Be2Sn3Se3S3Cl4 (space group P-1) was studied in DFT-HSE06, where its computed electronic band gap equals 1.68 eV.